DFT results

tetragonal ZrNiGe (P4/nmm) by DFT (LDA) => electronic density of states near the Fermi level (within about 0.2 eV) 0.529 states/eV per atom
trigonal Ag8Li (P-3m1), in the Ag8Cu lattice by SG4 => electronic density of states near the Fermi level (within about 0.2 eV) 0.266 states/eV per atom
trigonal Ru2Ga2Ge (P-3m1), in the Co2Ga2Ge lattice by DFT-r2SCAN => electronic density of states near the Fermi level (within about 0.2 eV) 0.387 states/eV per atom
rhombohedral Pt4Au3 (R3) by DFT-r2SCAN => electronic density of states near the Fermi level (within about 0.2 eV) 0.839 states/eV per atom
orthorhombic RhIrNi2Al4 (Pmm2) by DFT-PBEsol => electronic density of states near the Fermi level (within about 0.2 eV) 0.401 states/eV per atom
LaNi5 (P6/mmm), on the lattice of PuNi5 by DFT-PBEsol => electronic density of states near the Fermi level (within about 0.2 eV) 1.042 states/eV per atom, DOS spin polarization near EF -14.56 %, largest on-site spin moment 0.276 μB
Cd4HgO5 (C2/m), +2.4% biaxial strain in the (001) plane by DFT-r2SCAN (remark: doubtful: the average over energy may be far from the value at the Fermi level itself, and can even change the other way) => electronic density of states near the Fermi level (within about 0.2 eV) 0.185 states/eV per atom
tetragonal Ta4NbMo5 (P4/mmm) by SCAN => electronic density of states near the Fermi level (within about 0.2 eV) 0.623 states/eV per atom